First-principles data

PBEsol gives SnSi4Ge5 [R3m] a formation energy per atom of 0.06 eV atom⁻¹.
PET-OMAD-S (machine-learned potential) gives Al₅W [P6₃22] a formation energy per atom of -0.14 eV atom⁻¹.
PBE gives NiPtFeMn [Pmm2] a formation energy per atom of -0.15 eV atom⁻¹.
LAK gives Zr₂NTe [Pmm2] (remark: doubtful: it includes the strain energy of another functional's geometry) a formation energy per atom of -0.80 eV atom⁻¹.
PBEsol predicts that NbTaN₂ [P4/mmm] has a formation energy per atom of -1.15 eV atom⁻¹.
MACE-MPA-0 (machine-learned potential) gives InBP₂ [P3m1] a formation energy per atom of 0.16 eV atom⁻¹.
PET-MAD-S 1.6+D3(BJ) (machine-learned potential) gives willemite-II Si₃N₄ a formation energy per atom of -1.28 eV atom⁻¹. In the lab, Si3N4 (β, P63) shows a formation enthalpy of -827.8 kJ/mol, or -1.226 eV/atom.
PBEsol gives Al₂Ga₆SbAs₇ [P3m1] a formation energy per atom of -0.29 eV atom⁻¹.
PBE+U predicts that HfCo₂O₄ [P4₁] has a formation energy per atom of -2.43 eV atom⁻¹.
LDA predicts that Ir₃CoZr₄Sb₄ [P4̄3m] has a formation energy per atom of -0.87 eV atom⁻¹.
MACE-MPA-0 (machine-learned potential) gives TaNbP2 [Pmm2] a formation energy per atom of -0.93 eV atom⁻¹.
PBEsol predicts that SrZrAl8 [C2/m] has a formation energy per atom of -0.13 eV atom⁻¹.
r2SCAN gives NiCo₂RuSi₈ [Pmmm] (remark: doubtful: it includes the strain energy of another functional's geometry) a formation energy per atom of -0.38 eV atom⁻¹.
PBE predicts that SnSi₄ [Cm] has a formation energy per atom of 0.09 eV atom⁻¹.
PET-OMat-S+D3(BJ) (machine-learned potential) predicts that BiSbTe3 [Cm] has a formation energy per atom of -0.18 eV atom⁻¹.
PBEsol predicts that WSnO₅ [Pm] has a formation energy per atom of -1.84 eV atom⁻¹.